Calculated properties

- NbS<sub>8</sub>VW<sub>2</sub> [P3m1], ε<sub>biax</sub> = +2.25% in the (0001) plane, all other strains zero: vdW-DF2 magnetization M 0.1 μB/atom
- Co<sub>3</sub>Fe<sub>2</sub>Ni<sub>3</sub> [Pmmm], +4.5% biaxial strain parallel to (001): LDA magnetization M 1.5 μB/atom
- anti-ThCr2Si2-type Er2BiO2 [I4/mmm]: rSCAN magnetization M 1.1 μB/atom
- O<sub>8</sub>VW<sub>2</sub>Y [P2/c]: PBE+U magnetization M 0.3 μB/atom
- gadolinium oxide [P-3m1], lattice parameters set to La<sub>2</sub>O<sub>3</sub> values: PW91 magnetization M 2.8 μB/atom
- Fe<sub>3</sub>Mn [P4/mmm]: LDA magnetization M 1.7 μB/atom
- vanadium ditelluride, free-standing 2D crystal, lattice parameters set to CrTe<sub>2</sub> values: PW91 magnetization M 0.0 μB/atom
- GeVZn<sub>2</sub> [P4/mmm]: r2SCAN magnetization M 0.4 μB/atom
- CrGa<sub>4</sub> [Immm]: PBEsol (remark: not the ground state) magnetization M 0.4 μB/atom
- Pt<sub>3</sub>SSe<sub>9</sub>V<sub>2</sub> [P3m1]: PBE+D3(BJ) magnetization M 0.2 μB/atom
- copper metavanadate [P-1], +0.75% biaxial strain parallel to (010): PBEsol magnetization M 0.1 μB/atom
- VOBr, sheet, on the lattice of TiOBr: PBEsol magnetization M 0.7 μB/atom